{"formula": "Ce4PuO10 (cerium plutonium oxide)", "sg": "I4/mmm", "xc": "r2SCAN meta-GGA", "calculated minimum direct energy gap [eV]": 1.01}